First-principles data

CdZn3STe3 (#160); PET-MAD-S 1.6 (machine-learned potential); average volume per atom 28 A^3/atom
CoSi2 (I4/mcm); HSE12; computed energy gap 0.0 eV